Simulation summary

We ran PBE0 on triclinic Hf15CuO32 (P1, no. 1) and found that its mean atomic volume is 11.1 Å3/atom. When hexagonal NiTh2P2 (P63/mmc, no. 194) is calculated with r²SCAN, the mean atomic volume is 20.9 Å3/atom.